Formula, Space group, Case, Theory, Remark, Result, experimental value
fluorite-type Al2Pt, Fm-3m, (331) face, r²SCAN, -, surface energy 1.49 J/m2, -
BTa4Zn, P4/mcc, -, "r2SCAN, at 300 K with vibrations", -, volume at 300 K with vibrations by r2SCAN 15.15 Å³ per atom, -
ZrTa2C2, R-3m, (01-15) surface, the study of adsorption in HSE06 (starting from r2SCAN's structures), -, adsorption energy of O by HSE06 -2.762 eV, -
Ge2NaO6Sc, C2/c, -, TASK, -, calculated excess of the least direct gap over the band gap in TASK 0.05 eV, -
BaCaO4, P-1, -, r²SCAN, -, density 4.42 g/cm³; energy above competing phases 73 meV/atom; cohesive energy 4.61 eV/atom, -
Si3Y2, P-1, -, r²SCAN, -, density 4.25 g/cm³; energy above competing phases 58 meV/atom; cohesive energy 5.16 eV/atom; states at Fermi level 0.38 per eV per atom, -
Ag17HgPt9, R3m, -, r²SCAN, -, magnetic moment 0.00 μB/atom, -
PbLa2Te4, I-42d, -, r2SCAN+rVV10, -, density 7.18 g/cm³; energy above competing phases 32 meV/atom; cohesive energy 4.51 eV/atom, -
Cs2Te4Zn3, Ibam, -, "the study of doping limits (r2SCAN, against HSE06's band edges)", -, n-type doping limit below the conduction-band bottom 0.58 eV; p-type doping limit above the valence-band top 0.26 eV, -
AgInTe4Zn2, Pm, -, "the study of doping limits (r2SCAN+rVV10, against HSE06's band edges)", -, p-type doping limit above the valence-band top -0.08 eV; n-type doping limit below the conduction-band bottom 0.39 eV, -
InAsO4, Cmcm, (112) surface, r²SCAN, -, ionization potential 8.01 eV, -
AlPd8, I4/mmm, -, r²SCAN, -, density 11.02 g/cm³; energy above competing phases 7 meV/atom; cohesive energy 4.35 eV/atom; states at Fermi level 1.16 per eV per atom, -
ScNbN2, P63/mmc, -, HSE, -, calculated least direct gap 0.43 eV; calculated band gap with spin-orbit coupling 0.37 eV, -
Cu2KNbSe4, Ama2, -, r2SCAN+rVV10, -, density 4.72 g/cm³; energy above competing phases -3 meV/atom; cohesive energy 4.17 eV/atom, -
Pt3Sb, I4/mmm, (114) face, r²SCAN, -, surface energy 1.24 J/m2, -
BaGe4Rh2S6, Pbca, -, r²SCAN, -, density 5.27 g/cm³; energy above competing phases 13 meV/atom; cohesive energy 4.43 eV/atom, BaGe4Rh2S6 (orthorhombic): density = 5.36 g/cm³ (calculated from X-ray cell)
YFeAl5, P4/mmm, neutral Fe vacancy, r²SCAN, -, change of the net moment by a vacancy 2.09 μB, -
SrBi2O6, P-31m, -, r²SCAN, -, "mean linear thermal expansion at 300 K in the full quasi-harmonic approximation by r2SCAN 6.9 10⁻⁶/K; share of the positive part of the expansion at 300 K that modes with a negative Grüneisen parameter cancel, by r2SCAN 8 %", -
Pt6Cu5In, C2/m, -, r²SCAN, -, volume 14.2 Å³/atom, -
Mg3AuAl4(HPO4)4(PO4)4·8H2O, P1, (101) face, r²SCAN, may be polar, surface energy 0.72 J/m2, -
HfRu15, P-6m2, no spin, r²SCAN, -, formation energy -0.05 eV/atom, -
orthorhombic Ni2Si, -, -, r²SCAN, -, shear modulus 72 GPa; Young's modulus 194 GPa, Young's modulus = 160.88 GPa
Si4Y3Zn4, Immm, -, r²SCAN, -, formation energy -0.51 eV/atom, -
IrO33Pb27Ti2, P1, -, r2SCAN+rVV10, -, bulk modulus 27 GPa, -